the reaction SiH3Cl* → SiH2Cl* + H* on Si-terminated TaSi2(10-12) precovered with 6.5 I per nm² (1.53 nm² cell) was studied in r²SCAN+rVV10//rev-vdW-DF2 (remark: the same calculation in rev-vdW-DF2 missed its lab check on clean surfaces' barriers; the barrier may be far too high, as the path may not begin at the reactant's lowest pose; the surface itself rearranges; the layer rearranges into a higher form than its reference, and a lower one may exist; the search may have missed a lower arrangement of the layer; getting through the layer probably has a higher barrier; the top lies below the separated reactants or products), where its transition-state level on the energy profile, with the gas-phase reactant as zero equals 0.62 eV.

Within rev-vdW-DF2, the dissociation of adsorbed SiH2I2 into adsorbed SiH2I and I on PF3-precovered Ni/Si-terminated NiSi(111) (2.6 PF3/nm²) (1.16 nm² cell) (remark: this method missed its lab check on clean surfaces' barriers; the layer rearranges into a higher form than its reference, and a lower one may exist; any barrier to entering the layer is left out) is found to have a transition-state level on the energy profile, with the gas-phase reactant as zero of 0.07 eV.

MoOCl3* dissociation to MoOCl2* + Cl* on Al/Mo(110) with 14.3 Al atoms/nm² (1.12 nm² cell) was studied in RPBE//rev-vdW-DF2, where its transition-state level on the energy profile, with the gas-phase reactant as zero equals -1.84 eV and its E_TS(covered) − E_TS(clean), both relative to the gas phase equals 1.17 eV.

the surface reaction N2H4(ads) → 2 NH2(ads) on Ir(111) with 1.9 preadsorbed Cp ligands per nm² (1.61 nm² cell) was studied in optB88-vdW//rev-vdW-DF2 (remark: the same calculation in rev-vdW-DF2 missed its lab check on clean surfaces' barriers; the layer has a lower arrangement that the search missed; any barrier to entering the layer is left out), where its transition-state level on the energy profile, with the gas-phase reactant as zero equals -0.99 eV.